Computed values

CaBi2O6 in P-31m
functional: HLE17
remark: doubtful
hole mass (harmonic mean over directions): 4.370 m_e

Sn2H2Cl4 in P21/c
functional: TM
calculated band gap: 3.50 eV

rhombohedral Cl₆Cu₂InTl in R3̄
functional: evGW0@PBEsol
calculated band gap: 3.30 eV

tetragonal FLaNb₂NiO₇ in P4/mmm
functional: r²SCAN
electron effective mass: 4.46 m_e

monoclinic CdMg₂O₆Sn₃ in Cm, [100]–[010] shear strain: +2.25%
functional: HSE06+D3
calculated smallest direct gap: 2.634 eV
energy relative to the unstrained cell: 0.158 meV/atom
shear stress: 0.221 GPa

C23H11F5O2S2 in P-1, at 1.5 GPa
functional: PET-OMat-S+D3(BJ) (machine-learned potential)
lowest optical phonon at the zone centre (negative if imaginary): -56.33 cm⁻¹

orthorhombic Au₃O₆P in Cmmm
functional: HSE
calculated band gap: 0.00 eV

hexagonal AuGaSc in P6̄m2
functional: AM05
formation energy: -0.76 eV/atom

hexagonal Al₂B₆Li in P6/mmm
functional: RPA@r²SCAN
formation energy: -0.16 eV/atom

Ba2SrTa2O8 in R-3m, on the lattice of Ba2SrV2O8
functional: evGW0@PBEsol
calculated smallest direct gap: 6.465 eV

tetragonal CoCuY₂ in P4/mmm
functional: SevenNet-l3i5 (machine-learned potential)
remark: not the ground state
elastic constant C44: 5.94 GPa
Poisson's ratio (Hill average): 0.418
longitudinal speed of sound in a polycrystal: 4.024 km/s
transverse speed of sound in a polycrystal: 1.514 km/s
elastic Debye temperature: 188.2 K

rhombohedral Si₂Sn₃ in R3̄m, +2% equibiaxial strain in (0001), other strain components zero
functional: vdW-DF-C09
calculated band gap: 0.00 eV

BaBi2Sc2O7 in R32
functional: GGA-PBEsol
hole mass (harmonic mean over directions): 2.717 m_e

tetragonal Au₂Ti in I4/mmm, +1.5% equibiaxial strain in (110), other strain components zero
functional: SOGGA
magnetic moment: 0.10 μB/atom

orthorhombic CaGaLaPb in Amm2
functional: LDA
density of states within about 0.2 eV of the Fermi level: 0.601 states/eV per atom
mean Fermi velocity: 3.018 10⁵ m/s

cubic Mo₁₅Ta in Pm3̄m, +1.5% equibiaxial strain in (001), other strain components zero
functional: r²SCAN+SOC
density of states within about 0.4 eV of the Fermi level: 0.574 states/eV per atom

PbCdSn2Te4 in Imma
functional: PET-OMat-S (machine-learned potential)
formation energy: -0.32 eV/atom

monoclinic Li₅O₄Rh in C2/m
functional: GGA-PBEsol
volume: 9.9 Å³/atom

Ag2GeSSe2 in Cmc21
functional: GGA-PBEsol
volume: 23.7 Å³/atom

hexagonal P₂Sc₃Sn in P6₃/mmc
functional: LDA
volume: 19.6 Å³/atom

triclinic S₄SnTe in P1̄, P1̄ ordering, 58% unlike pairs
functional: r²SCAN+D3(BJ)
volume: 23.9 Å³/atom

tetragonal MgMnSTe in P4/mmm
functional: GGA-PBEsol
remark: not the ground state
volume: 20.6 Å³/atom

C10H8Cl2F2N2Pt in P-1, at 0.5 GPa
functional: HSE06+D3(BJ)
electron effective mass: 2.67 m_e

V10Ru in C2/m, -2% biaxial strain in the (001) plane
functional: PET-OMat-S (machine-learned potential)
volume: 13.3 Å³/atom